{"formula": "Ta₃N₅ glass", "case": "reaction Ta-N + HBr → Ta-Br + H-N of one molecule with one Ta-N bond, transition state, at a typical 2.12 Å Ta–N bond, attacked Ta bonded to 6 N, leaving N to 4 Ta at 88°, 99° and 171° to the bond", "xc": "r2SCAN+rVV10", "remark": "a learned potential made the glass; other bonds change too; leaves out any barrier to the bond's final parting", "Bader charge on the attacked Ta atom [e]": 2.55, "QTAIM charge of the leaving N atom [e]": -1.52, "Bader charge q of the Br from the incoming molecule [e]": -0.21, "Bader charge on the transferred H atom [e]": 0.23}